First-principles data

crystal  space group  system  theory  remark  result
chlorine-on-oxygen substitutional defect in InGaZnO4 (amorphous, low density, 5.53 g/cm³)  -  O site, original bond lengths Ga–O 1.86 Å, Zn–O 1.94 Å, In–O 2.32 and 2.40 Å  HSE06 (relaxed in HSE06)  a learned potential made the glass; not checked against measurements; one site in one model; the ion has left its site, so it's more like an interstitial near a neutral vacancy; includes a lasting rearrangement of the glass; a lower form of another sort isn't counted  transition level below conduction band (+1/-1) -0.17 eV
β-Si3N4(0001) with a NH2 coverage of 6.0 nm⁻² and a NH coverage of 6.0 nm⁻²  -  etch step (*N)2(*NH)SiF + CHF3(g) → (*N)2SiF2 + *NH(CHF2) (CHF3 breaking the Si-N back bond (to *NH)), 1.50 nm² surface cell  HSE06-D3(BJ)//r2SCAN+rVV10  r2SCAN+rVV10 missed its lab check on barriers  activation barrier (from the adsorbed state) 4.83 eV; transition-state energy (relative to the separated reactants) 4.51 eV; reverse barrier 1.52 eV; overall barrier (largest rise from any state to a later one) 4.83 eV
the reaction CHC* → C2* + H* on Si-terminated CoSi2(111)  -  -  rev-vdW-DF2  not checked against measurements  reaction energy (each species adsorbed separately) 0.50 eV
hydrogenated amorphous silicon carbonitride (SiCN:H) with 39% H (modelled as Si36N22C28H54)  -  reaction Si-C + HBr → Si-Br + H-C of one molecule with one Si-C bond, lowest found in a search over such bonds  r2SCAN+rVV10  this method missed its lab check on reaction energies; the glass is a bond-switching model  reaction energy (from the free gas and the empty glass, negative if favourable) -1.58 eV
baddeleyite-type HfO2  -  O-Sn pair (O(i)–Sn(Hf)), charge -2, atom: Sn with 7 O at 2.03 to 2.32 Å, part of the defect  r2SCAN  -  Bader charge of Sn (ground state) 2.53 e
C54 TiSi2  Fddd  Ni on Ti's site next to a vacancy of Ti, in the lowest form on its migration path  RPBE  not checked against measurements  lowest principal value of the elastic dipole (positive if it expands the crystal) -12.2 eV; middle principal value of the elastic dipole (positive if it expands the crystal) -7.7 eV; highest principal value of the elastic dipole (positive if it expands the crystal) -4.0 eV
dimerized Si(100)-(2×1) with one terminal Si-Cl bond per dimer atom  -  etch step (*Si)2(*SiCl)SiCl + HCl(g) → (*Si)(*SiCl)SiCl2 + *SiH (HCl breaking the Si-Si back bond; biaxially strained by +2%), 1.23 nm² surface cell  transition-state theory on HSE06-D3(BJ)//r2SCAN+rVV10  r2SCAN+rVV10 missed its lab check on barriers  log10 of the rate of crossing the barrier in s⁻¹ (from the gas at 1 Torr, per free site, 25 °C) -20.5; log10 of the rate of crossing the barrier in s⁻¹ (from the gas at 1 Torr, per free site, 250 °C) -10.5; log10 of the rate of crossing the barrier in s⁻¹ (from the gas at 1 Torr, per free site, 600 °C) -5.1; log10 of the rate constant of crossing the barrier in s⁻¹ (from the adsorbed state, 25 °C) -14.8; log10 of the rate constant of crossing the barrier in s⁻¹ (from the adsorbed state, 250 °C) -4.0
non-crystalline Nb2O5  -  reaction Nb-O + H2O → Nb-OH + H-O of one molecule with one Nb-O bond, a single typical 2.05 Å bond between the attacked Nb (bound to 7 O) and the leaving O (bound to 2 Nb, bond angle 110°)  rev-vdW-DF2 on r2SCAN+rVV10 geometries  barely checked against measurements; a learned potential made the glass; other bonds change too; probably about 0.2 eV too low, to judge by coupled cluster on molecules; the search is unsure in glasses with a metal; includes the molecule's move from another atom, where it may react more easily; the attacked bond doesn't fully break  activation barrier (from the molecule's lowest state beside the bond) 1.53 eV
bare RuAl (110) substrate  -  surface Ru atom (bonded to 6 Al and 4 Ru, and to C and Ga of the adsorbate; 0.2 Å above the adsorbate-free surface's top heavy atom; one of 2 alike) beside intact adsorbed GaMe3, areal coverage of 1.00 per square nanometer  r2SCAN+rVV10  at best metastable, as a reacted form is lower  shortest bond length Ru-Al 2.56 Å; longest bond length Ru-Al 2.67 Å; shortest bond length Ru-Ru 2.91 Å; longest bond length Ru-Ru 3.10 Å; bond length Ru-C (to the adsorbate) 2.57 Å; bond length Ru-Ga (to the adsorbate) 2.63 Å
model native oxide of Mo: a-MoO3, 4.1 OH nm⁻²  -  reaction MoF6 → MoF5* + F* (with one of the surface's OH pulled off it and onto the Mo, so that the unit has no bond to the surface), surface cell area 1.46 nm², p = 10 Pa  transition-state theory on r2SCAN+rVV10  this method missed its lab check on sticking probabilities; a product has no bond to the surface, and might desorb; from a constrained structure, not a true saddle; one patch of a glass that a learned potential made; with estimated vibrations  log10 of the reverse rate constant in s⁻¹ (250 °C) 7.8
H-passivated GaN(0001), except at the reaction site  -  reaction SiH2(g) + NH2* → NH(SiH3)* (insertion in a surface bond) at a surface Ga atom, H on 3 of every 4 surface atoms, including a neighbouring Ga, 1.05 nm² slab cell  RPBE//r2SCAN+rVV10  not checked against measurements; a structure isn't fully relaxed; the surface rearranged as it relaxed  adsorption energy before reaction (negative if bound) -3.17 eV; reaction energy (from the separated reactants to the product) -2.55 eV
the aqueous cleavage of the Si-O bond of Si(CH3)(OH)2-OSiH3 (a cluster model of a low-k organosilicate) by HF2⁻  -  3 further explicit waters, etchant at 1 mol/L, associative path  PBE0-D3(BJ)/SMD//B3LYP-D4  this method missed its lab check  Gibbs energy barrier at 25 °C (largest rise from the reactants or any minimum reached first) 62.1 kJ/mol; log10 of the Eyring rate per bond in s⁻¹ (25 °C, 1 mol/L of etchant) 1.9